When C₂H₄(ads) → CH₂CH(ads) + H(ads) on RuAl(110) with mixed Al/Ru termination is calculated with optB88-vdW//rev-vdW-DF2 (remark: not checked against measurements), the surface reaction energy ΔE, each adsorbate in its own cell is -0.14 eV.
When the reaction CHC(O)CO* → CHC(C)O* + O* on Ir(100) is calculated with r²SCAN+rVV10//rev-vdW-DF2 (remark: not checked against measurements), the surface reaction energy ΔE, each adsorbate in its own cell is -0.07 eV.
When the elementary step CH₃C(O)₂CHC(O)O* + * → CH₃C(O)₂CHCO* + O* on Rh(100) is calculated with rev-vdW-DF2 (remark: not checked against measurements), the surface reaction energy ΔE, each adsorbate in its own cell is -0.16 eV.
We ran RPBE//rev-vdW-DF2 on the elementary step CH₃OH* → CH₃O* + H* on the Ru(101̄5) surface precovered by 2.4 Me-amd nm⁻² (1.69 nm² cell, Me-amd: N,N'-dimethylacetamidinate) (remark: not checked against measurements) and found that its surface reaction energy ΔE, each adsorbate in its own cell is 0.14 eV.
When the dissociation step *Co(CH₂CHCH₂)(CO)₂ → *Co(CH₂CHCH₂)(CO) + *CO on the (110) facet of CoSi₂ terminated by both Co and Si is calculated with r²SCAN+rVV10//rev-vdW-DF2 (remark: this method puts whole depositions too far uphill), the surface reaction energy ΔE, each adsorbate in its own cell is -0.44 eV.